According to DFT (PBEsol), a (010)-oriented SrMgSn surface (Pnma) (9.7 Å thick film) has an ionization potential (IP) of 2.6 eV.

According to DFT (PBEsol), the (100) surface of BaAuSn (Imm2) (4.9 Å film) has an ionization potential (IP) of 2.9 eV.

According to hybrid DFT (HSE06), a (010)-oriented Mg6SSe5 surface (C2/m) (5.7 Å thick film) has an ionization potential (IP) of 5.1 eV.

At the hybrid DFT (HSE06) level, a (11-20)-oriented slab of HgGeS (film thickness ~9 Å) (remark: doubtful: this k-mesh is coarse for a metal) shows an ionization potential (IP) of 5.1 eV.

According to DFT (PBEsol), a (100)-oriented LaVO4 surface (P4/nbm) (5.7 Å thick film) has an ionization potential (IP) of 7.1 eV.

At the r²SCAN+D3(BJ)-ATM level, a (110)-oriented β-BaZrF6 surface (6.3 Å thick film) shows an ionization potential (IP) of 8.6 eV.

At the DFT (LDA) level, the (010) surface of CdHg4ZnS6 (Cm) (12.2 Å film) shows an ionization potential (IP) of 5.8 eV.

At the DFT (PBEsol) level, a (100)-oriented CuBiS2 surface (Fdd2) (7.6 Å thick film) shows an ionization potential (IP) of 4.3 eV.

According to sX-LDA, a (010)-oriented ordered MgS0.2Se0.8 surface (Immm) (8.1 Å thick film) has an ionization potential (IP) of 5.8 eV.

At the DFT (PBEsol) level, a (11-20)-oriented Ga3Al2N2As3 surface (R3m) (3.7 Å thick film) shows an ionization potential (IP) of 5.6 eV.

At the r²SCAN+D3(BJ)-ATM level, the (001) surface of LiPoO2Br (P21/m) (21.5 Å film) shows an ionization potential (IP) of 6.0 eV.

According to r²SCAN+D4, a (010)-oriented Ba2AuN2 surface (C2/c) (8.5 Å thick film) has an ionization potential (IP) of 1.8 eV.

At the r²SCAN+D3(BJ) level, the (100) surface of Cs4RhO4 (I4/m) (17.2 Å film) (remark: not the ground state) shows an ionization potential (IP) of 1.9 eV.

At the hybrid DFT (HSE06) level, an atomically thin sheet of BiSb2GaSe6 (Cm) (1L nanosheet) (remark: doubtful) shows an ionization potential (IP) of 6.0 eV.

At the r²SCAN+rVV10 level, the v(Se)^0 defect (next to 1 V and 2 W) in a sheet of WMoVSe6 (27-atom simulation cell) (remark: doubtful) shows an ionization potential (IP) of 5.5 eV.

According to r²SCAN+rVV10, a (001)-oriented CoPTe surface (P213) (11.5 Å thick film) has an ionization potential (IP) of 4.9 eV.